Pd₅GaSe (palladium gallium selenide) [P4/mmm, tetragonal] by DFT (r2SCAN) => Pd 4d electron count per atom (filled states) 9.3, centroid of the occupied Pd 4d PDOS (EF = 0) -3.17 eV, Ga 4s electron count per atom (filled states) 1.2, centroid of the occupied Ga 4s PDOS (EF = 0) -7.12 eV, Ga 4p electron count per atom (filled states) 2.0, centroid of the occupied Ga 4p PDOS (EF = 0) -4.25 eV
SrP₂TeO₈ [P2₁/c, monoclinic] by hybrid DFT (HSE06) => calculated min. direct gap 5.81 eV, calculated fundamental gap including spin–orbit effects 5.68 eV, calculated smallest direct gap including spin–orbit coupling (SOC) 5.68 eV
intermetallic YNi₂Ga₂ [I4/mmm, tetragonal] by DFT (r2SCAN) => Ga 4p electron count per atom (filled states) 2.5, centroid of the occupied Ga 4p PDOS (EF = 0) -2.87 eV
BaCu₂GeS₄ [I222, orthorhombic] by r2SCAN shifted to the HSE06 gap => calculated onset energy in excess of the band gap Eg 0.96 eV, energy at which direct absorption first reaches 10 per micrometre 3.32 eV, optical absorption coefficient for vertical transitions at a wavelength of 589 nm 0.47 per μm, ideal solar cell efficiency for a 0.5 μm thick absorber with direct absorption only 13.2 %
intermetallic Ti₂TaCu [P4/mmm, tetragonal] by DFT (r2SCAN) => imaginary part of the dielectric constant due to interband transitions at 0.5 eV 77, imaginary part of the dielectric constant due to interband transitions at 0.75 eV 50, imaginary part of the dielectric constant due to interband transitions at 1 eV 41, imaginary part of the dielectric constant due to interband transitions at 1.25 eV 39, imaginary part of the dielectric constant due to interband transitions at 1.5 eV 36, imaginary part of the dielectric constant due to interband transitions at 2 eV 20
intermetallic ScMgZr [I4mm, tetragonal] by DFT (r2SCAN) (remark: metallic, and in good metals electrons carry most of the heat) => electron thermal conductivity ke at 300 K (WF law) 17 W/m-K, ratio of bulk modulus to shear modulus 1.67, P-wave velocity VP 5.32 km/s, shear wave velocity 3.07 km/s, Debye-averaged speed of sound 3.41 km/s, ΘD 354 K, κ_min 0.78 W/m-K
Hf5NbSi4 [P4/m] by DFT (r2SCAN) => nearest-neighbour Si–Si distance 2.42 Å, minimum Hf–Si interatomic distance 2.69 Å, minimum Nb–Si interatomic distance 2.73 Å
Rb4KH5 [Immm] by r2SCAN+rVV10 => enthalpy of formation -0.28 eV per atom
La₂HAsO [I-4m2, tetragonal] by DFT (r2SCAN) => E above hull 52 meV atom⁻¹, cohesive energy of the solid 5.31 eV per atom, density 6.31 g/cm³
CoV₂F₉ (cobalt vanadium fluoride) [C2, monoclinic] by r2SCAN+U => size of the V NMR quadrupolar coupling CQ 8.27 MHz, highest nuclear quadrupole resonance frequency of vanadium 1.62 MHz
Li₂SmSbS₄ [P2/m, monoclinic] by DFT (r2SCAN) => energy spacing of the two uppermost valence bands 1.51 eV
Sc₃Bi₂Te (scandium bismuth telluride) [C2/m, monoclinic] by r2SCAN+rVV10 => reflectance at 450 nm 43 %, reflectance at 550 nm 40 %, reflectance at 633 nm 40 %, reflectance at 650 nm 40 %
Ca4MnF10 [R-3m] by hybrid DFT (HSE06) => calculated min. direct gap 6.45 eV
beta-Mn-type Mo₃Al₂C by DFT (r2SCAN) => free-carrier plasma frequency 2.16 eV, root-mean-square Fermi velocity 2.07 ×10⁵ m/s, λ × ρ0 23.9 ×10⁻¹⁶ Ω m²
RbTlSiSeS2 [C2/m] by r2SCAN+rVV10 => atomic volume 28.7 Å3/atom
Fe5Ir [Cmmm] by DFT (r2SCAN) => reflectance dip wavelength 470 nm, reflectivity at the bottom of the spectral dip 51 %